Simulation summary

NH₂-terminated α-cristobalite SiO₂(101) (4.9 NH₂/nm²), loss peak (mostly the antisymmetric N-H stretch of weakly hydrogen-bonded NH2 bonded to Si) in the infrared difference spectrum (after less before, reacting groups only, field normal to the surface, 20 cm-1 line width) of the step N-H* + SiMe3(NMe2) → N-SiMe3* + HNMe2, 1.6 nm² per periodic cell
functional: r2SCAN+rVV10
remark: not checked against measurements; one of several forms of this termination; the product may have lower forms
IR band strength lost per cell, taken as that of one line with the same peak amplitude: 6.2 km/mol